Pb3Ge2Sn in #156 was studied in DFT-PBE, where its heat of formation equals 0.21 eV/atom. Within DFT-PBEsol, the sodium indium selenide NaInSe2 in #166 (+1.2% uniaxial strain parallel to [1-100]) is found to have a lowest ω_opt(Γ) (< 0 if imaginary) of 91.66 cm-1. the Na-Gd-Ga compound NaGdGa6 in #123 was studied in DFT-PBE, where its cell volume per atom equals 19.8 Å³ per atom. ordered Mg0.5Zn0.5F2 in #141 (same cell size and shape as CdZnF4) was studied in DFT-PBE, where its calculated lowest direct band-gap energy E_dir equals 3.633 eV.